{"compound": "orthorhombic Ni2PtFe3", "space_group": "Cmmm, No. 65", "method": "SevenNet-0 (machine-learned potential)", "formation energy [eV per atom]": -0.1}
{"compound": "monoclinic CoLiF4", "space_group": "P21/c, No. 14", "method": "WC", "remark": "not the ground state; doubtful: it includes the strain energy of another functional's geometry", "formation energy [eV per atom]": -2.2}
{"compound": "orthorhombic In2Ga2Sr", "space_group": "Imm2, No. 44", "method": "DFT (PBE)", "formation energy [eV per atom]": -0.3}
{"compound": "monoclinic GaInSb2", "space_group": "Cm, No. 8", "method": "AM05", "formation energy [eV per atom]": -0.1}
{"compound": "monoclinic Au4ZrLu", "space_group": "C2/m, No. 12", "method": "r2SCAN meta-GGA", "remark": "doubtful: it includes the strain energy of another functional's geometry", "formation energy [eV per atom]": -0.8}
{"compound": "orthorhombic SnSi2GeO8", "space_group": "Pmmm, No. 47", "method": "DFT (PBE)", "formation energy [eV per atom]": -1.8}
{"compound": "monoclinic Zn4Cd2S3Te3", "space_group": "Cm, No. 8", "method": "PBEsol+D3(BJ)", "remark": "doubtful: it includes the strain energy of another functional's geometry", "formation energy [eV per atom]": -0.5}
{"compound": "monoclinic GaIn3As4", "space_group": "Pm, No. 6", "method": "PET-MAD-S 1.6 (machine-learned potential)", "formation energy [eV per atom]": -0.4}